With LAK with a full core hole on r2SCAN geometries, we obtain for an O atom (of a hydroxyl; neighbours In at 2.19 Å (which has 5 O), In at 2.31 Å (6 O), In at 2.47 Å (5 O); H at 0.974 Å; 0.97 Å from the defect) at interstitial H (charge +1; as a hydroxyl; nearest metals In at 2.6 Å, In at 2.7 Å, In at 3.1 Å, In at 3.3 Å and In at 3.4 Å) in amorphous In2O3 (spectral broadening 1 eV, measured ZnO peak used as the energy calibration standard) (remark: such values missed their lab check; a learned potential made the glass; includes a lasting rearrangement of the glass) an onset of the O K-edge absorption (where the cross-section reaches 0.25 Mb) of 533.02 eV, a centroid of the O K-edge absorption (over 528 to 548 eV) of 539.13 eV, a peak energy of the O K-edge absorption (1st of 3 peaks) of 535.1 eV, a peak energy of the O K-edge absorption (2nd of 3 peaks) of 538.2 eV and a peak energy of the O K-edge absorption (3rd of 3 peaks) of 543.6 eV.

Calculations on an O atom (neighbours Ga at 1.82 Å (which has 4 O), Ga at 1.85 Å (4 O), Ga at 1.91 Å (4 O); 2.44 Å from the defect) at an O vacancy (charge +2; the missing O was bonded to 3 Ga; nearest metals Ga at 2.1 Å, Ga at 2.4 Å, Ga at 3.0 Å, Ga at 3.1 Å and Ga at 3.6 Å) in amorphous In-Ga oxide (In:Ga = 1:5) (1 eV broadening, energy scale calibrated to ZnO's measured peak) with LAK with a full core hole on r2SCAN geometries (remark: such values missed their lab check; a learned potential made the glass; includes a lasting rearrangement of the glass) yield an onset of the O K-edge absorption (where the cross-section reaches 0.25 Mb) of 532.89 eV, a centroid of the O K-edge absorption (over 528 to 548 eV) of 538.75 eV, a peak energy of the O K-edge absorption (1st of 2 peaks) of 535.3 eV and a peak energy of the O K-edge absorption (2nd of 2 peaks) of 537.4 eV.